{"formula": "tetragonal SrGe2P2", "sg": "P42mc, tetragonal", "xc": "r²SCAN", "electronic permittivity": 10.5, "ionic permittivity": 8.98, "refractive index": 3.24, "birefringence": 0.194, "reflectance below the gap": 0.279, "electronic polarisability [Å³ per formula unit]": 21.4}
{"formula": "trigonal IrAlLaO6", "sg": "P-31c, trigonal", "xc": "HSE06", "electronic permittivity": 5.22, "refractive index": 2.28, "birefringence": 0.153, "reflectance below the gap": 0.153, "electronic polarisability [Å³ per formula unit]": 16.1}